Simulation summary

When a surface Hf atom (bonded to 6 O, and to I of the adsorbate; 1.4 Å below the adsorbate-free surface's top heavy atom; one of 4 alike) beside intact adsorbed HfI4 on pristine (-111) facet of m-HfO<sub>2</sub> (coverage 0.76 per nm²) is calculated with r2SCAN on r2SCAN+rVV10 geometries, the Bader charge of Hf (ground state) is 2.58 e, the Bader charge of Hf (with the core hole, counting its charge) is 2.67 e and the range of the initial-state Hf 4f7/2 shifts over the like atoms (highest less lowest) is 0.35 eV.